1. electron-induced loss of a singly charged chlorine cation from gas-phase SbF$_{2}$Cl leaving neutral SbF$_{2}$ and 2 free electrons: PBE0-D3(BJ)//ωB97X-D3(BJ) (remark: not checked against measurements) thermochemical threshold energy at 0 K 16.58 eV
2. COH* on O-precovered Ru(0001), 9.8 O nm⁻², in-plane cell area 1.02 nm²: rev-vdW-DF2 (remark: this method missed its lab check on clean surfaces) formation energy (against CH4(g), H2O(g) and H2(g)) 1.29 eV, change in adsorption energy from the clean surface (positive if weaker) 0.44 eV